Calculated properties

orthorhombic BiCuZn (#63), 2D slab, 2 ML by r2SCAN → density of electronic states g(E) within roughly 0.2 eV on either side of the Fermi level 0.243 states/eV per atom
tetragonal NbTi (#123), (110) face, thickness t = 14.5 Å by r2SCAN+SOC → density of electronic states g(E) within roughly 0.2 eV on either side of the Fermi level 1.501 states/eV per atom
hexagonal Ga₃Mg₃Pd₂Pt (#189), (101̄0) face, thickness t = 18.0 Å by TM → density of electronic states g(E) within roughly 0.2 eV on either side of the Fermi level 0.378 states/eV per atom
Ca4Pd2Au (R-3m), (10-11) surface, 12.7 Å film by HSE06 → density of electronic states g(E) within roughly 0.2 eV on either side of the Fermi level 0.415 states/eV per atom
monoclinic AgSr₂ (#12) by PBEsol → density of electronic states g(E) within roughly 0.2 eV on either side of the Fermi level 0.738 states/eV per atom, VRH shear modulus G 10.23 GPa, VRH-averaged elastic modulus E 26.10 GPa, Hill-averaged Poisson ratio 0.276, longitudinal sound speed in the polycrystalline material 2.817 km/s, speed of sound (shear waves, polycrystal) 1.566 km/s
AlHf₂N MAX phase (#194), (112̄0) face, thickness t = 7.9 Å by PBEsol → density of electronic states g(E) within roughly 0.2 eV on either side of the Fermi level 0.612 states/eV per atom
hexagonal Hf₃In₃Ti₂ (#193), (112̄0) face, thickness t = 8.2 Å by HSE12s → density of electronic states g(E) within roughly 0.2 eV on either side of the Fermi level 1.035 states/eV per atom
TiTaWAl, (110) film, about 12 Å thick, with Ga for the outermost Al by r2SCAN → density of electronic states g(E) within roughly 0.2 eV on either side of the Fermi level 0.677 states/eV per atom
tetragonal Ag₂BaGaGe (#129), (100) face, thickness t = 4.5 Å by r2SCAN+SOC (remark: doubtful) → density of electronic states g(E) within roughly 0.2 eV on either side of the Fermi level 0.365 states/eV per atom
ORuZr₃, film with its surfaces parallel to the (110) planes, roughly 9 angstroms thick, using the ordered phase's crystallographic axes, outermost zirconium atoms replaced by hafnium by r2SCAN → density of electronic states g(E) within roughly 0.2 eV on either side of the Fermi level 0.774 states/eV per atom
tetragonal In₃TiZr₄ (#139), (100) face, thickness t = 10.8 Å by HSE03 → density of electronic states g(E) within roughly 0.2 eV on either side of the Fermi level 0.795 states/eV per atom
tetragonal BaGe₃Zn (#107), (100) face, thickness t = 9.4 Å by PBEsol (remark: doubtful) → density of electronic states g(E) within roughly 0.2 eV on either side of the Fermi level 0.417 states/eV per atom